1. ordered Sc0.75In0.25N (Pmmm), +2.4% isotropic strain within the (010) plane: GGA-PBEsol strain energy 15.09 meV/atom, half-trace of the in-plane stress tensor (compression negative) 8.320 GPa
2. ordered InP0.5As0.5 (R3m), +1% isotropic strain within the (0001) plane: MS1 strain energy 1.976 meV/atom, half-trace of the in-plane stress tensor (compression negative) 1.201 GPa